Computed values

Within GAM, In3Ga2As2PSb2 [C2] is found to have an energy relative to the composition-weighted average of In3Ga2As3Sb2 and In3Ga2P3Sb2 in their I-4m2 forms of 3.340 meV atom⁻¹.